Task: estimate the transition-state theory on optB88-vdW//r2SCAN+rVV10 result for the reaction [C2H3O2]* + Hf(MeCp)2Me2 → Me* + [C2H3O2]Hf(MeCp)2Me* (Hf(MeCp)2Me2 = dimethylbis(methylcyclopentadienyl)hafnium) at a full inhibitor layer of acetic acid (bound by AcOH + OH* → C2H3O2* + H2O; 6.7 per nm²), less one molecule per cell, on amorphous HfO2 with 6.7 OH per nm² (1.19 nm² cell, gas at 10 Pa) (remark: not checked against measurements; one patch of a glass that a learned potential made; the product can fall back, so it assumes a further step that takes 1 s; with estimated vibrations).
Answer: log10 of the net rate per site in s⁻¹ at 150 °C, for this reaction in the absence of competing ones -19.1, log10 of the net rate per site in s⁻¹ at 250 °C, for this reaction in the absence of competing ones -18.3 and log10 of the net rate per site in s⁻¹ at 350 °C, for this reaction in the absence of competing ones -17.8

Q: What does transition-state theory on ωB97M-V//r2SCAN+rVV10 give for the reaction aniline → NHPh* + H* (by N-H scission, opening one of the surface's Si-N bonds) on OH- and NH-terminated β-Si$_{3}$N$_{4}$(0001) (6.0 OH/nm², 6.0 NH/nm²) (1.50 nm² cell, gas at 10 Pa) (remark: r2SCAN+rVV10 missed its lab check on sticking probabilities; the product can fall back, so it assumes a further step that takes 1 s; the slab has a lower form; with estimated vibrations)?
A: The log10 of the net rate per site in s⁻¹ at 150 °C, for this reaction in the absence of competing ones is -26.2, the log10 of the net rate per site in s⁻¹ at 250 °C, for this reaction in the absence of competing ones is -23.6, the log10 of the net rate per site in s⁻¹ at 350 °C, for this reaction in the absence of competing ones is -22.1 and the log10 of the net rate per site in s⁻¹ at 450 °C, for this reaction in the absence of competing ones is -21.0.

Q: What does transition-state theory on r2SCAN+rVV10 give for the reaction Mo(MeCp)(CO)2(NO) → Mo(MeCp)(CO)2(NO)* (between the inhibitors; Mo(MeCp)(CO)2(NO) = dicarbonyl(methylcyclopentadienyl)(nitrosyl)molybdenum) at a full inhibitor layer of butanethiol (bound by BuSH → C4H9S* + ½ H2; 5.9 per nm²), less one molecule per cell, on clean (110) surface of molybdenum (1.54 nm² cell, gas at 10 Pa) (remark: not checked against measurements; from a constrained structure, not a true saddle; other bonds change too; the inhibitors move aside, over an unknown barrier; the top may be a constrained point on the way into the layer; with estimated vibrations)?
A: The log10 of the net rate per site in s⁻¹ at 150 °C, for this reaction in the absence of competing ones is -8.4, the log10 of the net rate per site in s⁻¹ at 250 °C, for this reaction in the absence of competing ones is -7.2 and the log10 of the net rate per site in s⁻¹ at 350 °C, for this reaction in the absence of competing ones is -6.3.

Q: What does transition-state theory on r2SCAN+rVV10 give for the reaction Ru(C6H6)(chd) → C12H13Ru* + H* (by C-H scission; Ru(C6H6)(chd) = (benzene)(1,3-cyclohexadiene)ruthenium) on clean (0001) surface of cobalt (0.84 nm² cell, gas at 10 Pa) (remark: this method missed its lab check on sticking probabilities; a higher saddle may lie on the way; assumes that the H is carried off; crowded by its periodic images; the adsorbed molecule has a nearly broken bond)?
A: The log10 of the net rate per site in s⁻¹ at 150 °C, for this reaction in the absence of competing ones is -0.8, the log10 of the net rate per site in s⁻¹ at 250 °C, for this reaction in the absence of competing ones is 1.8, the log10 of the net rate per site in s⁻¹ at 350 °C, for this reaction in the absence of competing ones is 3.5 and the log10 of the net rate per site in s⁻¹ at 450 °C, for this reaction in the absence of competing ones is 4.0.

Task: estimate the transition-state theory on optB88-vdW//r2SCAN+rVV10 result for the reaction [C5H7O2]* + Ta(NMe2)5 → NMe2* + [C5H7O2]Ta(NMe2)4* (Ta(NMe2)5 = pentakis(dimethylamido)tantalum) at a full inhibitor layer of acetylacetone (enol) (bound by Hacac → C5H7O2* + ½ H2; 2.7 per nm²), less one molecule per cell, on clean (111) surface of copper (1.48 nm² cell, gas at 10 Pa) (remark: not checked against measurements; a product has no bond to the surface, and might desorb; from a constrained structure, not a true saddle; with estimated vibrations).
Answer: log10 of the net rate per site in s⁻¹ at 150 °C, for this reaction in the absence of competing ones 3.4, log10 of the net rate per site in s⁻¹ at 250 °C, for this reaction in the absence of competing ones 2.5 and log10 of the net rate per site in s⁻¹ at 350 °C, for this reaction in the absence of competing ones 1.7

Q: What does transition-state theory on optB88-vdW//r2SCAN+rVV10 give for the reaction O-H* + Si(NCO)4 → O-Si(NCO)3* + HNCO on a-SiO$_{2}$ slab with 4.1 surface OH per nm² (1.45 nm² cell, gas at 10 Pa) (remark: r2SCAN+rVV10 missed its lab check on sticking probabilities; one patch of a glass that a learned potential made; the adsorbed and transition states count from slightly different forms of the surface; the slab has a lower form)?
A: The log10 of the net rate per site in s⁻¹ at 150 °C, for this reaction in the absence of competing ones is -5.1, the log10 of the net rate per site in s⁻¹ at 250 °C, for this reaction in the absence of competing ones is -4.8, the log10 of the net rate per site in s⁻¹ at 350 °C, for this reaction in the absence of competing ones is -4.7 and the log10 of the net rate per site in s⁻¹ at 450 °C, for this reaction in the absence of competing ones is -4.5.

Task: estimate the transition-state theory on optB88-vdW//r2SCAN+rVV10 result for the reaction [C5H7O2]* + Ru(tmm)(CO)3 → [C5H7O2]Ru(tmm)(CO)2* + CO (Ru(tmm)(CO)3 = tricarbonyl(trimethylenemethane)ruthenium) at a full inhibitor layer of acetylacetone (enol) (bound by Hacac + OH* → C5H7O2* + H2O; 2.8 per nm²) on Cu$_{2}$O(100) with bridging OH at an areal density of 5.6/nm², standing in for copper's native oxide (1.43 nm² cell, gas at 10 Pa) (remark: not checked against measurements; an unconfirmed saddle; the separated products may be too high; with estimated vibrations).
Answer: log10 of the net rate per site in s⁻¹ at 150 °C, for this reaction in the absence of competing ones -20.9, log10 of the net rate per site in s⁻¹ at 250 °C, for this reaction in the absence of competing ones -17.2 and log10 of the net rate per site in s⁻¹ at 350 °C, for this reaction in the absence of competing ones -14.6

Task: estimate the transition-state theory on rev-vdW-DF2//r2SCAN+rVV10 result for the reaction [C4H9O3P]H* + Hf(NMe2)4 → [C4H9O3P]Hf(NMe2)3* + HNMe2 (Hf(NMe2)4 = tetrakis(dimethylamido)hafnium) at a full inhibitor layer of butylphosphonic acid (bound by BuPO3H2 + OH* → PC4H10O3* + H2O; 5.4 per nm²), less one molecule per cell, on a-Al$_{2}$O$_{3}$ slab with 7.2 surface OH per nm² (1.11 nm² cell, gas at 10 Pa) (remark: not checked against measurements; an upper limit; one patch of a glass that a learned potential made; the reference layer relaxed to a lower form; the slab has a lower form; with estimated vibrations).
Answer: log10 of the net rate per site in s⁻¹ at 150 °C, for this reaction in the absence of competing ones 4.1, log10 of the net rate per site in s⁻¹ at 250 °C, for this reaction in the absence of competing ones 4.1 and log10 of the net rate per site in s⁻¹ at 350 °C, for this reaction in the absence of competing ones 4.0

Task: estimate the transition-state theory on r2SCAN+rVV10 result for the reaction Si-H* + PH2(tBu) → Si-PH(tBu)* + H2 (PH2(tBu) = (tert-butyl)phosphine) on H-passivated Si(110) with a single H bonded to every outermost Si atom (1.25 nm² cell, gas at 10 Pa) (remark: this method missed its lab check on sticking probabilities; with estimated vibrations).
Answer: log10 of the net rate per site in s⁻¹ at 150 °C, for this reaction in the absence of competing ones -19.1, log10 of the net rate per site in s⁻¹ at 250 °C, for this reaction in the absence of competing ones -15.4, log10 of the net rate per site in s⁻¹ at 350 °C, for this reaction in the absence of competing ones -12.9 and log10 of the net rate per site in s⁻¹ at 450 °C, for this reaction in the absence of competing ones -11.0

Task: estimate the transition-state theory on rev-vdW-DF2//r2SCAN+rVV10 result for the reaction Hf(OtBu)4 → Hf(OtBu)3* + OtBu* (Hf(OtBu)4 = tetrakis(tert-butoxo)hafnium) on hydroxylated m-ZrO$_{2}$(-111) surface (4.5 bridging OH/nm²) (1.33 nm² cell, gas at 10 Pa) (remark: this method missed its lab check on sticking probabilities; a lower path may exist; crowded by its periodic images; includes a rearrangement of the surface; the product can fall back, so it assumes a further step that takes 1 s; the saddle may be that of another motion; with estimated vibrations).
Answer: log10 of the net rate per site in s⁻¹ at 150 °C, for this reaction in the absence of competing ones -6.2, log10 of the net rate per site in s⁻¹ at 250 °C, for this reaction in the absence of competing ones -7.3, log10 of the net rate per site in s⁻¹ at 350 °C, for this reaction in the absence of competing ones -9.4 and log10 of the net rate per site in s⁻¹ at 450 °C, for this reaction in the absence of competing ones -10.9

Task: estimate the transition-state theory on rev-vdW-DF2//r2SCAN+rVV10 result for the reaction Ru(tmm)(CO)3 → C7H5O3Ru* + H* (by C-H scission; Ru(tmm)(CO)3 = tricarbonyl(trimethylenemethane)ruthenium) at a full inhibitor layer of methanesulfonic acid (bound by MeSO3H → CH3SO3* + ½ H2; 5.7 per nm²) on clean (0001) surface of ruthenium (1.57 nm² cell, gas at 10 Pa) (remark: not checked against measurements; a higher saddle may lie on the way; an inhibitor lifts off the surface, over an unknown barrier; assumes that the H is carried off; includes a rearrangement of the surface; the inhibitors move aside, over an unknown barrier; with estimated vibrations).
Answer: log10 of the net rate per site in s⁻¹ at 150 °C, for this reaction in the absence of competing ones -28.4, log10 of the net rate per site in s⁻¹ at 250 °C, for this reaction in the absence of competing ones -23.2 and log10 of the net rate per site in s⁻¹ at 350 °C, for this reaction in the absence of competing ones -19.6

Q: What does transition-state theory on r2SCAN+rVV10 give for the reaction SiH3(NiPr2) → SiH2(NiPr2)* + H* (SiH3(NiPr2) = (diisopropylamino)silane) at a full inhibitor layer of (dimethylamino)trimethylsilane (bound by SiMe3(NMe2) → SiC5H14N* + ½ H2; 2.0 per nm²) on clean (110) surface of tungsten (1.48 nm² cell, gas at 10 Pa) (remark: not checked against measurements; an unconfirmed saddle; other bonds change too; the inhibitors move aside, over an unknown barrier; with estimated vibrations)?
A: The log10 of the net rate per site in s⁻¹ at 150 °C, for this reaction in the absence of competing ones is 4.3, the log10 of the net rate per site in s⁻¹ at 250 °C, for this reaction in the absence of competing ones is 4.3 and the log10 of the net rate per site in s⁻¹ at 350 °C, for this reaction in the absence of competing ones is 4.3.